DFT results

Within r2SCAN, alpha-thorium disilicide is found to have a principal EFG component V_zz at the Th site of 7.37 ×10²¹ V/m², an asymmetry parameter of the electric field gradient at Th of 0.00, a Th NQCC (absolute value) of 554 MHz, a frequency of the uppermost Th NQR line of 166 MHz, a principal EFG component V_zz at the Si site of -3.16 ×10²¹ V/m² and an asymmetry parameter of the electric field gradient at Si of 0.07.
CsRhIrSb2 (space group I-4m2) was studied in r2SCAN+rVV10, where its principal EFG component V_zz at the Sb site equals -10.5 ×10²¹ V/m², its asymmetry parameter of the electric field gradient at Sb equals 0.11, its Sb NQCC (absolute value) equals 138 MHz and its frequency of the uppermost Sb NQR line equals 41.3 MHz.
Ca3MgAg (space group P21/m) was studied in r2SCAN, where its principal EFG component V_zz at the Mg site equals -0.32 ×10²¹ V/m², its asymmetry parameter of the electric field gradient at Mg equals 0.64, its Mg NQCC (absolute value) equals 1.55 MHz, its frequency of the uppermost Mg NQR line equals 0.434 MHz, its principal EFG component V_zz at the Ag site equals -6.08 ×10²¹ V/m² and its asymmetry parameter of the electric field gradient at Ag equals 0.16.
BaMn2Ti2O7 (barium manganese titanium oxide) (space group #44) was studied in r2SCAN+U, where its principal EFG component V_zz at the Ba site equals -5.65 ×10²¹ V/m², its asymmetry parameter of the electric field gradient at Ba equals 0.56, its Ba NQCC (absolute value) equals 32.2 MHz, its frequency of the uppermost Ba NQR line equals 16.9 MHz, its principal EFG component V_zz at the Mn site equals -2.95 ×10²¹ V/m² and its asymmetry parameter of the electric field gradient at Mn equals 0.67.
C3H5BrN2O (space group P21/c) was studied in r2SCAN+rVV10, where its principal EFG component V_zz at the O site equals 25.8 ×10²¹ V/m², its asymmetry parameter of the electric field gradient at O equals 0.73, its O NQCC (absolute value) equals 16.0 MHz, its frequency of the uppermost O NQR line equals 4.42 MHz, its principal EFG component V_zz at the Br site equals 9.51 ×10²¹ V/m² and its asymmetry parameter of the electric field gradient at Br equals 0.36.
Zr4Rh3Cu intermetallic (space group #47) was studied in r2SCAN, where its principal EFG component V_zz at the Cu site equals -2.64 ×10²¹ V/m², its asymmetry parameter of the electric field gradient at Cu equals 0.09, its Cu NQCC (absolute value) equals 14.0 MHz and its frequency of the uppermost Cu NQR line equals 7.02 MHz.
NaMnPaSe4 (sodium manganese protactinium selenide) (space group #74) was studied in r2SCAN+rVV10, where its principal EFG component V_zz at the Na site equals -1.07 ×10²¹ V/m², its asymmetry parameter of the electric field gradient at Na equals 0.38, its Na NQCC (absolute value) equals 2.70 MHz, its frequency of the uppermost Na NQR line equals 1.38 MHz, its principal EFG component V_zz at the Mn site equals -1.88 ×10²¹ V/m² and its asymmetry parameter of the electric field gradient at Mn equals 0.68.
La4CSe3 (space group #13) was studied in r2SCAN+rVV10, where its principal EFG component V_zz at the C site equals -0.15 ×10²¹ V/m² and its asymmetry parameter of the electric field gradient at C equals 0.58.
SrMg3Pt2 intermetallic (space group #12) was studied in r2SCAN, where its principal EFG component V_zz at the Sr site equals 3.46 ×10²¹ V/m², its asymmetry parameter of the electric field gradient at Sr equals 0.57, its Sr NQCC (absolute value) equals 25.5 MHz and its frequency of the uppermost Sr NQR line equals 4.13 MHz.
Within r2SCAN, BaMnCoAs2 (barium manganese cobalt arsenide) (space group #119) is found to have a principal EFG component V_zz at the Ba site of 5.94 ×10²¹ V/m², an asymmetry parameter of the electric field gradient at Ba of 0.32, a Ba NQCC (absolute value) of 33.9 MHz, a frequency of the uppermost Ba NQR line of 17.2 MHz, a principal EFG component V_zz at the Mn site of 2.44 ×10²¹ V/m² and an asymmetry parameter of the electric field gradient at Mn of 0.29.
Within r2SCAN, Pt8Al intermetallic (space group #139) is found to have a principal EFG component V_zz at the Al site of 0.01 ×10²¹ V/m².
ZrCo2Ni4 (space group I4/mmm) was studied in r2SCAN, where its principal EFG component V_zz at the Zr site equals -0.95 ×10²¹ V/m², its asymmetry parameter of the electric field gradient at Zr equals 0.00, its Zr NQCC (absolute value) equals 4.03 MHz, its frequency of the uppermost Zr NQR line equals 1.21 MHz, its principal EFG component V_zz at the Co site equals -2.61 ×10²¹ V/m² and its asymmetry parameter of the electric field gradient at Co equals 0.00.
Within r2SCAN, elpasolite Cs2KAlF6 (space group #225) is found to have a principal EFG component V_zz at the Cs site of 0.00 ×10²¹ V/m², a principal EFG component V_zz at the K site of 0.00 ×10²¹ V/m², a principal EFG component V_zz at the Al site of 0.00 ×10²¹ V/m², a principal EFG component V_zz at the F site of 6.03 ×10²¹ V/m² and an asymmetry parameter of the electric field gradient at F of 0.00.
Within r2SCAN, SrZr(BO3)2 (space group #148) is found to have a principal EFG component V_zz at the Sr site of -1.85 ×10²¹ V/m², an asymmetry parameter of the electric field gradient at Sr of 0.00, a Sr NQCC (absolute value) of 13.6 MHz, a frequency of the uppermost Sr NQR line of 2.27 MHz, a principal EFG component V_zz at the Zr site of -2.13 ×10²¹ V/m² and an asymmetry parameter of the electric field gradient at Zr of 0.00.
Within r2SCAN, Sc4Zn3Ge (scandium zinc germanide) (space group #166) is found to have a principal EFG component V_zz at the Ge site of -0.77 ×10²¹ V/m², an asymmetry parameter of the electric field gradient at Ge of 0.00, a Ge NQCC (absolute value) of 3.66 MHz and a frequency of the uppermost Ge NQR line of 0.610 MHz.
Sc2ZrZnC (scandium zirconium zinc carbide) (space group #123) was studied in r2SCAN, where its principal EFG component V_zz at the Sc site equals -10.2 ×10²¹ V/m², its asymmetry parameter of the electric field gradient at Sc equals 0.16, its Sc NQCC (absolute value) equals 54.1 MHz, its frequency of the uppermost Sc NQR line equals 11.6 MHz, its principal EFG component V_zz at the Zr site equals -24.2 ×10²¹ V/m² and its asymmetry parameter of the electric field gradient at Zr equals 0.00.